| formula | symmetry | case | theory | remark | result |
|---|---|---|---|---|---|
| pristine AlN (10-10) facet | - | W atom (bonded to 6 C) of intact adsorbed W(CO)6, at a coverage of 1.08/nm² | r²SCAN+rVV10 | at best metastable, as a reacted form is lower; a bond of the surface opens | smallest bonded W–C distance 1.95 Å; largest bond length d(W–C) 2.22 Å; height relative to the topmost heavy atom of the surface before adsorption 3.0 Å |
| ZrO2:(Y,V) in the polar Pca2₁ phase, on 6.25% and 6.25% of cation sites respectively | - | stress-free, Zr28Y2V2O64 SQS supercell, one configuration | DFT-HSE06 | not checked against measurements; the polar phase is strongly distorted | computed VBM–CBM gap (counting any defect levels) 3.70 eV |
| clean GaN(11-20) | - | neutral Sc atom on Ga's site, 1.14 nm² cell | r²SCAN+rVV10 | - | average distance from the scandium atom in the uppermost atomic layer to the host atoms bonded to it 2.03 Å; mean Sc–host bond distance with Sc in the 2nd atomic layer 2.06 Å; d_mean of the Sc–host bonds, Sc in the 3rd atomic layer 2.07 Å; average Sc–host bond length in the fourth layer 2.05 Å; mean Sc-host bond length, fifth atomic layer 2.06 Å |
| non-centrosymmetric orthorhombic Pca21 HfO2 co-substituted with N on 3.12% of the anion positions and F on 3.12% of the anion positions | - | tetragonal-phase-mediated homogeneous ferroelectric switching, Hf32O60N2F2 supercell, zero external stress | DFT-PBEsol | the same calculation in r2SCAN+rVV10 missed its lab check; the tetragonal structure is distorted; real films switch at far lower fields | intrinsic switching field from the maximum slope of the energy path, forward 20.6 MV/cm; E_c (intrinsic, max. path slope, backward) 20.6 MV/cm |
| Ir in place of one Si atom 1.6 Å below the Ni/Si-terminated NiSi(010) surface | - | axes b < a < c | rev-vdW-DF2 | this method missed its lab check on pure metals; a host atom moved far off its site; metastable, as a structure with a displaced host atom lies lower | substitution energy of Ir for Si relative to bulk Ir and bulk Si 0.93 eV; solute segregation energy (zero at the corresponding site 5.0 Å deep, negative where this site is more stable) -1.43 eV |
| indium(III) arsenide | F-43m | [100] tensile test at a constant confining pressure of 8 GPa, other stresses relaxed, stress and strain measured from the hydrostatically compressed state | RPBE | not checked against measurements; in r2SCAN an instability sets in before the peak | theoretical tensile strength, taken at the first true-stress peak 14.0 GPa; nominal tensile strain at the stress maximum 27.5 % |
| alpha-gallium(III) nitride | - | complex of a Sc substitutional on Ga and the N self-interstitial (Sc_{Ga}–N_{i}), charge +2, spin 1/2, about Cs symmetry, nucleus: Ga with 4 N at 1.94 to 1.96 Å, 3.57 Å from the atom with the most spin | DD-PBE0 on HSE06 geometries | the isotropic part lacks core polarization | ⁶⁹Ga isotropic hyperfine coupling -6.09 MHz; axial hyperfine coupling constant b of ⁶⁹Ga (with A∥ = a + 2b) -0.31 MHz |
| amorphous oxide with a metal composition of In:Ga:Zn = 3:1:1 | - | O atom (bonded to 1 In and 2 Ga; 3.79 Å from the defect) at interstitial H (charge +1; as a hydroxyl; nearest metals Zn at 2.3 Å, Zn at 2.5 Å, In at 2.6 Å, In at 2.8 Å and In at 2.8 Å) | DFT-r2SCAN | not checked against measurements; a learned potential made the glass; includes a lasting rearrangement of the glass; without the cell's charged background, about 0.2 eV higher per unit of positive charge; with the core hole its sign may differ | initial-state O 1s core-level shift (CLS) from the mean O binding energy in the defect-free film 0.22 eV; initial-state O 1s core-level binding energy shift relative to the same atom in the defect-free structure 0.37 eV |
| Si2H6* → SiH3SiH2* + H* on F-precovered, Si-terminated Mo3Si(110) (17.7 F/nm²) | - | cell cross-section 1.35 nm^2 | rev-vdW-DF2 | this method missed its lab check on clean surfaces' barriers; the surface itself rearranges; the layer rearranges into a higher form than its reference, and a lower one may exist; it binds differently on the clean surface | transition-state energy relative to that on the clean surface, both referenced to the gas phase 3.70 eV |
| gaseous HfH | - | name: hafnium monohydride | binary-encounter-Bethe (BEB) theory on G0W0 levels//ωB97X-D3(BJ) | not checked against measurements | total electron ionization (EI) cross-section maximum 7.89 Å²; electron energy at the ionization cross section maximum 44 eV |
| amorphous oxide with a metal composition of In:Ga:Zn = 1:3:6 | - | Ga atom (bonded to 4 O; 3.43 Å from the defect) at two interstitial H from a split H2 (charge 0; as one H on metal and a hydroxyl; the metals nearest to either H are Zn at 1.7 Å, Zn at 1.8 Å, Ga at 2.3 Å, Zn at 2.5 Å and In at 2.7 Å) | LAK on r²SCAN geometries | such values missed their lab check; a learned potential made the glass; the sign means little, as η is near 1 | C_Q (e²qQ/h) of ⁷¹Ga -12.6 MHz |
| dinickel silicide | Pnma | one Cl atom captured by the Ni monovacancy, minimum-energy site among the crystallographically distinct Ni positions | r²SCAN+rVV10 on rescaled r²SCAN geometries | not checked against measurements; the small cell strains the interstitial, raising its energy; includes the vacancy's move to another kind of site | log10 of the vacancy-to-host-atom ratio at which half of the chlorine is trapped at 100 °C -33.2; log10 of the vacancy-to-host-atom ratio at which half of the chlorine is trapped at 400 °C -18.8; log10 of the vacancy-to-host-atom ratio at which half of the chlorine is trapped at 800 °C -12.1 |
| Si(111) covered with hydrogen except at the reacting site | - | band of the rock of SiH3 bonded to Si (2 modes per cell) at the reacting site after the step Si2H6(g) → Si2H5* + H* (at two neighbouring top atoms (bare Si and bare Si)), supercell cross-section 1.2 nm² | r²SCAN+rVV10 | the product may have lower forms | ω_harm (lowest mode of the band) 501 cm^-1; upper end of the band's harmonic frequency range 518 cm^-1; vibrational wavenumber (harmonic, probing field normal to the surface) 501 cm^-1; harmonic wavenumber for an electric field parallel to the surface 512 cm^-1 |
| zinc-blende gallium(III) arsenide | - | complex of a C substitutional on As and an As vacancy defect (CAs–VAs), charge -1, spin 1/2, about C1 symmetry, nucleus: Ga with 4 As at 2.45 to 2.46 Å, 4.14 Å from the atom with the most spin | DD-PBE0 on HSE06 geometries | this charge is never the stable one; the isotropic part lacks core polarization | ⁶⁹Ga isotropic hyperfine coupling 154 MHz; axial hyperfine coupling constant b of ⁶⁹Ga (with A∥ = a + 2b) 5.72 MHz |
| alpha-quartz silicon dioxide | P3_221 | Ag substitutional on Si (AgSi), net magnetization 0 μB (q = -1), 1 μB (q = -2) | HISS | a lower electronic state was found; one vibration describes it poorly; other motions may carry the capture; such barriers missed their lab check, and real ones can be far lower | E_b (Marcus), electron capture, q = -1 0.81 eV |
| GB diffusion of F in the Σ5 (310)[001] symmetric tilt GB of fcc Cu | - | - | RPBE | the same calculation in r2SCAN missed its lab check | F_Cu–V_Cu pair migration barrier along [001] 0.57 eV; F_Cu–V_Cu pair migration barrier along [1-30] 0.78 eV; interstitial F migration energy along [001] 0.30 eV; interstitial F migration energy along [1-30] 0.73 eV |